Computed values

ωB97M-V//ωB97X-D3(BJ) gives the gas-phase dissociation W(iPr)F5⁺ (in loosely held pieces) → W(iPr)F4 + F⁺ (remark: not checked against measurements; DFT may falsely share the charge between the ion's pieces) a dissociation energy at 0 K of 13.07 eV. ωB97M-V//ωB97X-D3(BJ) predicts that the gas-phase dissociation GeMeEt⁻ → GeEt⁻ + CH3 (remark: not checked against measurements) has a dissociation energy at 0 K of 2.49 eV. ωB97M-V//ωB97X-D3(BJ) predicts that gas-phase elimination of an atomic chlorine anion from WCl2(NH2)⁻ to leave WCl(NH2) (remark: not checked against measurements; a ground state's spin is unsure) has a dissociation energy at 0 K of 2.09 eV. ωB97M-V//ωB97X-D3(BJ) predicts that the gas-phase dissociation SeH(iPr)⁺ → SeH + iPr⁺ (remark: not checked against measurements) has a dissociation energy at 0 K of 1.16 eV. ωB97M-V//ωB97X-D3(BJ) gives the gas-phase dissociation ZnMe(iBu)⁺ → Zn(iBu) + CH3⁺ (remark: not checked against measurements) a dissociation energy at 0 K of 4.52 eV. ωB97M-V//ωB97X-D3(BJ) gives the gas-phase dissociation Ta(OMe)3⁻ → Ta(OMe)2 + OCH3⁻ (remark: not checked against measurements; a ground state's spin is unsure; the ion is at best metastable) a dissociation energy at 0 K of 2.80 eV. ωB97M-V//ωB97X-D3(BJ) gives O atom loss from gas-phase POBr3⁻ to give PBr3⁻ (remark: not checked against measurements) a dissociation energy at 0 K of 5.67 eV. ωB97M-V//ωB97X-D3(BJ) gives the gas-phase dissociation WF5(SMe)⁻ → WF5 + SMe⁻ (remark: not checked against measurements; far from the other functionals) a dissociation energy at 0 K of 3.61 eV.